Formula & Space group & System & Theory & Remark & Formation energy [eV] \\
\hline
silver antimonate & C2/m, monoclinic & neutral $\mathrm{H_{i}}$ center, 30-atom simulation cell, with respect to the elemental phases & r²SCAN+D4 & - & 0.3 \\
Ca$_{2}$RhZn$_{3}$ intermetallic & R-3m, rhombohedral & neutral $\mathrm{Vac_{Rh}}$ center, 24-atom simulation cell, with respect to the elemental phases & hybrid DFT (HSE06) & doubtful: it includes the strain energy of another functional's geometry & 2.3 \\
Ti$_{8}$C$_{5}$O$_{3}$ & R-3m, rhombohedral & neutral $\mathrm{Vac_{Ti}}$ center (next to 4 C and 2 O), 32-atom simulation cell, with respect to the elemental phases & SevenNet-l3i5 (machine-learned potential) & - & 3.9 \\
scandium zirconium nitride ScZr$_{4}$N & P-1, triclinic & neutral $\mathrm{H_{i}}$ center, 36-atom simulation cell, with respect to the elemental phases & PET-OMAD-S (machine-learned potential) & - & -1.0 \\